{"compound": "TiMg6O8", "space_group": "Fm-3m", "method": "r2SCAN meta-GGA", "lowest optical phonon at the zone centre (negative if imaginary) [cm⁻¹]": 195.7, "mean lattice thermal conductivity at 300 K [W/(m K)]": 13.06, "mean lattice thermal conductivity at 300 K with a single isotope of each element [W/(m K)]": 13.33}